At the r²SCAN+rVV10 with HSE06 band edges level, Nd on Zn's site in ZnAl2Te4 (I-4) shows a zero phonon line (hole capture at charge 0) of 1.76 eV, a relaxation energy (hole capture at charge 0) of 0.40 eV, a mean phonon energy (hole capture at charge 0) of 22 meV, a classical barrier to nonradiative capture (hole capture at charge 0) of 1.14 eV, an emission peak if radiative (hole capture at charge 0) of 1.36 eV and an emission width at 300 K (hole capture at charge 0) of 0.35 eV.

At the r²SCAN with HSE06 band edges level, N on O's site in moganite (SiO2) (C2/c) (site 8f at 0.21 0.43 0.69) shows a zero phonon line (electron capture at charge 0) of 4.05 eV, a relaxation energy (electron capture at charge 0) of 1.25 eV, a mean phonon energy (electron capture at charge 0) of 102 meV, a lower bound on the Huang Rhys factor (electron capture at charge 0) of 12.3, a classical barrier to nonradiative capture (electron capture at charge 0) of 1.56 eV and an emission peak if radiative (electron capture at charge 0) of 2.80 eV.